Computed values

polar orthorhombic (Pca21) HfO2 with Y on 12.5% of the cation sites and W on 6.25% of the cation sites, stress-free, one quasi-random Hf26Y4W2O64 cell, uniform polarization reversal through the tetragonal structure; r2SCAN+rVV10 (remark: this method missed its lab check; probably an upper bound; real films switch at far lower fields); forward intrinsic coercive field (maximum-slope estimate from the switching path): 14.2 MV/cm; intrinsic coercive field from max. dE/dP along the path, backward switching: 10.9 MV/cm
Si/Sn co-substituted Pca2₁ HfO2 (Si on 6.25% of cation sites, Sn on 6.25% of cation sites), fully relaxed, one Hf28Si2Sn2O64 SQS, uniform shift-across (SA) switching path through Pbcm, O passing through the cation planes; r²SCAN (remark: the same calculation in r2SCAN+rVV10 missed its lab check; the polar phase is strongly distorted; real films switch at far lower fields); forward intrinsic coercive field (maximum-slope estimate from the switching path): 22.7 MV/cm; intrinsic coercive field from max. dE/dP along the path, backward switching: 23.8 MV/cm
wurtzite ZnO with 8.33% of the anions replaced by Se, Zn48O44Se4 cell at zero stress, uniform ferroelectric switching through the h-BN-like structure; DFT-LDA (remark: the same calculation in r2SCAN+rVV10 missed its lab check; real films switch at far lower fields); forward intrinsic coercive field (maximum-slope estimate from the switching path): 26.1 MV/cm; intrinsic coercive field from max. dE/dP along the path, backward switching: 26.0 MV/cm
vacancy-compensated Sr-doped Pca2₁ Hf0.75Zr0.25O2, Sr on 3.12% of cation sites and vacancies on 1.56% of O sites, fully relaxed, one Hf23Zr8SrO63 SQS, uniform shift-across (SA) switching path through Pbcm, O passing through the cation planes; GGA-PBEsol (remark: the same calculation in r2SCAN+rVV10 missed its lab check; real films switch at far lower fields); forward intrinsic coercive field (maximum-slope estimate from the switching path): 17.7 MV/cm; intrinsic coercive field from max. dE/dP along the path, backward switching: 17.7 MV/cm